Computed values

r²SCAN+rVV10 predicts that P$_{4}$Se$_{4}$ (space group P2$_{1}$/c) has a magnetization M of 0.00 Bohr magnetons per atom.
r²SCAN+rVV10 predicts that CrGe$_{3}$S$_{8}$F$_{48}$ (space group C2/m) (remark: the magnetic order is undecided) has a magnetization M of 0.03 Bohr magnetons per atom.